| compound | space group | system | method | result |
|---|---|---|---|---|
| BaCo2(PO4)2·H2O | C2 | - | r²SCAN+U | energy above hull 6 meV/atom; density 4.09 g/cm³ |
| HoCuSb2 | P4/nmm | - | r²SCAN | resistivity rise at 300 K 0.35 % per K; resistivity at 77 K 4.0 μΩ cm; resistivity of 8nm wire along best of three axes at 300 K 35 μΩ cm; current weighted mean free path at 300 K 9.7 nm; Drude lifetime at 300 K 9.2 fs; electronic thermal conductivity by Wiedemann Franz at 300 K 36 W/(m K) |
| K2VBr2F4 | Fmmm | - | r²SCAN+U | vibrational free energy (50 K) 37 meV/atom; vibrational free energy (100 K) 32 meV/atom; vibrational free energy (200 K) 11 meV/atom; vibrational free energy (298 K) -20 meV/atom; vibrational free energy (600 K) -157 meV/atom; vibrational free energy (1000 K) -396 meV/atom |
| MnFeTi2O6 | P1 | at 300 K | r²SCAN+U | median free path (heat carriers) 43 nm; median speed (heat carriers) 3.8 km/s; median lifetime (heat carriers) 9.2 ps |